First-principles data

The Lu self-interstitial (Luᵢ) in Bi₃LuO₆ (space group R3̄) (at the defect's most favorable μ limit) was studied in r2SCAN with HSE06 band edges (remark: further charges may be stable), where its formation energy with Fermi level in mid gap equals 2.13 eV.
A Se-for-As substitution (Se(As)) in zincblende GaAs (at the defect's most favorable μ limit) was studied in r2SCAN with HSE06 band edges (remark: further charges may be stable), where its formation energy with Fermi level at valence band top (charge +1) equals -0.29 eV and its formation energy with Fermi level at valence band top (charge 0) equals 1.05 eV.
Ge on the N site (Ge(N)) in γ-Ge₃N₄ (space group Fd3̄m) (in equilibrium with the host's decomposition products) was studied in r2SCAN with HSE06 band edges, where its formation energy with Fermi level at valence band top (charge +3) equals 1.30 eV, its formation energy with Fermi level at valence band top (charge +2) equals 3.36 eV, its formation energy with Fermi level at valence band top (charge +1) equals 5.13 eV, its formation energy with Fermi level at valence band top (charge 0) equals 7.23 eV and its formation energy with Fermi level at valence band top (charge -1) equals 9.76 eV.
O on F's site in BaSr3F8 (space group Pm-3m) was studied in r2SCAN with HSE06 band edges, where its emission width at 300 K (hole capture at charge -1) equals 0.68 eV.
Within r2SCAN, a configurationally random alloy of Nb₃Te₀.₅Pt₀.₅ (space group Pm3̄n) is found to have a mixing energy of 22.3 meV/atom, an interaction parameter of 0.356 eV per shared site, a density of 10.26 g/cm³ and a volume above Vegard's law of 0.2 %.
Within HSE06, a Fe-for-Zn substitution (Fe(Zn)) in Zn₂Sr₂O₂SeS (space group P3m1) (Wyckoff 1c, x = 2/3, y = 1/3, z = 0.26) is found to have a transition level above valence band (+1/0) of 0.86 eV and a transition level below conduction band (+1/0) of 2.24 eV.
N on O's site in Y3AlO6 (space group Cmc21) (site 4a at 0 0.45 0.71) was studied in r2SCAN with HSE06 band edges, where its emission width at 300 K (electron capture at charge 0) equals 0.73 eV.
The Sr self-interstitial (Srᵢ) in Sr₂GeO₄ (space group P2₁/c) (at the defect's most favorable μ limit) was studied in r2SCAN with HSE06 band edges (remark: further charges may be stable), where its formation energy with Fermi level in mid gap equals 2.51 eV.
A Cr-for-Ga substitution (Cr(Ga)) in β-Ga₂O₃ (space group C2/m) (crystallographic site 4i, (x, y, z) = (0.34, 0, 0.19)) was studied in HSE06, where its emission width at 300 K (electron capture at charge +1) equals 0.71 eV.
Within r2SCAN, an Ag-for-Zn substitution neighboring a vacancy on the Zn sublattice (Ag(Zn)–V(Zn)) in zincblende ZnS (remark: Ag_Zn–v_Zn can rearrange into a lower defect) is found to have a lowest energy found relative to the nearest pair (charge -3, 5.39 Å apart) of -0.30 eV.
The (010) surface of AgSiF₅ (space group C2/c) (outermost layer 2 F, subsurface Ag) was studied in r2SCAN, where its surface energy equals 0.1 J/m².
A Sr-for-Rb substitution (Sr(Rb)) in PdRb₃H₅ (space group P4/mbm) (lattice site 4h, frac. coords 0.18 0.68 0.5, host decomposition products as atomic reservoirs) was studied in r2SCAN with HSE06 band edges (remark: further charges may be stable), where its formation energy with Fermi level in mid gap equals -0.21 eV.
Within r2SCAN+rVV10 with HSE06 band edges, a vacancy on the Te sublattice (V(Te)) in InCdSbTe (space group R3m) (at the defect's most favorable μ limit) (remark: further charges may be stable) is found to have a formation energy with Fermi level in mid gap of 1.53 eV.
The (011) surface of Fe3Ni2 (space group Immm) (ending in half a plane of Fe over Fe and Ni) was studied in r2SCAN, where its work function equals 4.2 eV.
Within r2SCAN+rVV10 with HSE06 band edges, an Al-for-Ge substitution (Al(Ge)) in ZnCu₂GeTe₃S (space group Cm) is found to have a transition level above valence band (0/-1) of 0.05 eV and a transition level below conduction band (0/-1) of 0.44 eV.
A neutral vacancy on the B sublattice (V(B)) in wurtzite BP (B-rich limit) was studied in r2SCAN, where its defect formation energy equals 4.4 eV.
Within r2SCAN, the (110) surface of Sc3InO (space group Pm-3m) (ending in ScInO over 2 Sc and, on the other side, ending in 2 Sc over ScInO) is found to have a mean surface energy of 1.53 J/m² and a mean tensile surface stress averaged over directions of 1.5 N/m.
Within r2SCAN+rVV10, BiOI (space group P4/nmm) is found to have an exfoliation energy of 17.4 meV/Å², an exfoliation energy of 46 meV/atom and a layer ionisation energy of 6.60 eV.
A vacancy on the Pt sublattice (V(Pt)) in TiPt₃Na₄O₈ (space group C2/m) (at (0.25, 0.25, 0) on a 4e lattice site) was studied in r2SCAN with HSE06 band edges (remark: further charges may be stable), where its transition level above valence band (-1/-2) equals 1.11 eV and its transition level below conduction band (-1/-2) equals 1.05 eV.
Within r2SCAN with HSE06 band edges, a Dy-for-Mg substitution (Dy(Mg)) in MoMg₃N₄ (space group Pmn2₁) (at (0, 0.16, 0), Wyckoff 2a) (remark: further charges may be stable; 4f levels left out) is found to have a transition level above valence band (+1/0) of 3.14 eV and a transition level below conduction band (+1/0) of 1.12 eV.
Within r2SCAN+U+rVV10, Co2MnO6 (space group P-1) is found to have an exfoliation energy of 22.2 meV/Å², an exfoliation energy of 51 meV/atom, a layer ionisation energy of 8.82 eV and a layer electron affinity of 7.02 eV.
An O-for-Te substitution (O(Te)) in Al₂Te₅ (space group C2/m) (4i site, fractional coordinates 0.18, 0, 0.61, growth regime where this defect forms most readily) was studied in r2SCAN+rVV10 with HSE06 band edges, where its formation energy with Fermi level at valence band top (charge +2) equals 2.10 eV, its formation energy with Fermi level at valence band top (charge +1) equals 1.73 eV and its formation energy with Fermi level at valence band top (charge 0) equals 1.57 eV.
Within r2SCAN, the (112) surface of Sc3RhC4 (space group Immm) (ending in C over Sc) is found to have a tensile surface stress averaged over directions of 1.0 N/m.
Within HSE06, a substitutional B atom neighboring interstitial Mn (B(Si)–Mnᵢ) in diamond cubic Si is found to have a net spin moment (charge +1) of 5 μB and a net spin moment (charge 0) of 4 μB.